* HfNi2ZnAl4 in I4/mmm: r²SCAN reflectance (450 nm) 47 %, reflectance (550 nm) 46 %, reflectance (633 nm) 47 %, reflectance (650 nm) 47 %
* BaCu2P2Se6 in P-1: r2SCAN+rVV10 hole mass (at 13° from [111]) 1.2 m_e, hole mass (at 8° from [1−11]) 2.9 m_e, hole mass (at 12° from [10−1]) 3.1 m_e
* LaIr2GeAs in P4/nmm: r²SCAN formation energy -0.91 eV per atom
* Ca6SnO8 in Fm-3m: r²SCAN field gradient Vzz (Ca) 2.52 ×10²¹ V/m², field gradient's asymmetry (Ca) 0.65, quadrupole coupling size (Ca) 2.48 MHz, highest NQR line (Ca) 0.509 MHz, field gradient Vzz (Sn) 0.00 ×10²¹ V/m²
* Pd6AuSb2 in C2/m: r²SCAN interband ε2 (3 eV) 10, interband ε2 (5 eV) 7.3
* TiRhIrGe in I-4m2: r²SCAN colour CIELAB (L*) 78, colour CIELAB (a*) 2, colour CIELAB (b*) -1, colour CIELAB (C*) 2
* Ga2O3 in Cmc21: HSE calculated least direct gap 4.35 eV, calculated band gap with spin-orbit coupling 4.35 eV; vs lab value: Ga2O3 (C2/m): band gap 4.9 eV (direct); Ga2O3 (β, C2/m): smallest direct gap 4.9 eV (ARPES)
* Ni4RhCu4 in I4/mmm: r²SCAN electrons per atom (filled shells, Ni 3d) 8.8, band centre from the Fermi level (filled shells, Ni 3d) -1.88 eV, electrons per atom (filled shells, Rh 4d) 8.5, band centre from the Fermi level (filled shells, Rh 4d) -2.94 eV, electrons per atom (filled shells, Cu 3d) 9.7, band centre from the Fermi level (filled shells, Cu 3d) -2.99 eV
* NiPd2Pt in C2/m: r²SCAN states at Fermi level with spin-orbit coupling 0.95 per eV per atom
* CsNaReH9 in Pnma: r²SCAN hole mass (along c) 2.8 m_e, hole mass (along b) 3.4 m_e, hole mass (along a) 5.7 m_e
* LaCrSi3 in P63/mmc: r2SCAN with spin–orbit coupling magnetic anisotropy constant 0.21 MJ/m³, magnetic anisotropy energy 0.12 meV per magnetic atom, magnetic anisotropy field 2.3 T, magnetic hardness parameter 2.21, bound on the energy product 11 kJ/m³, spin magnetisation 0.23 T
* Ba2PdBr6 in P21/c: r2SCAN+rVV10 volume 32.1 Å³ per atom
* ScIrPtZn in Pmmm: r²SCAN width of hyperbolic range 0.00 eV, mean interband ε2 from 800 to 2500 nm 34
* YNi2Cu10 in Fmmm: r²SCAN nearest neighbours (Cu–Cu) 2.38 Å, nearest neighbours (Ni–Ni) 2.38 Å, nearest neighbours (Ni–Cu) 2.40 Å, nearest neighbours (Y–Cu) 2.94 Å
* SrCdZnO3 in P21/m: r²SCAN electron mass (along b) 0.28 m_e, electron mass (at 23° from [10−1]) 0.29 m_e, electron mass (at 2° from [101]) 0.32 m_e
* Pt5AgP2 in Immm: r²SCAN field gradient Vzz (Ag) 3.83 ×10²¹ V/m², field gradient's asymmetry (Ag) 0.20, field gradient Vzz (P) 6.02 ×10²¹ V/m², field gradient's asymmetry (P) 0.30